Migration of the vanadium interstitial in rhombohedral LaAlO3 (path: the lowest for long-range travel along one line, charge +2) was studied in HSE (remark: rough, as the host's stress is far from linear; a rival form or path lies close; the supercell may bias an open shell's anisotropy; not checked against measurements), where its strain derivative of the migration barrier for biaxial strain in the (001) plane (tensile positive) equals -161 meV/%, its minimum strain derivative of the migration barrier over orientations, uniaxial stress along [100] (tensile strain positive) equals -292 meV/% and its maximum strain derivative of the migration barrier over orientations, uniaxial stress along [100] (tensile strain positive) equals 142 meV/%.
Within HSE, migration of the silver interstitial in m-ZrO2 (path: the lowest for long-range travel, charge +2) (remark: a rival form or path lies close; the supercell may bias an open shell's anisotropy; not checked against measurements) is found to have a strain derivative of the migration barrier for biaxial strain in the (001) plane (tensile positive) of -48 meV/% and a slope of the hopping barrier versus tensile strain for uniaxial loading along [100] of -43 meV/%.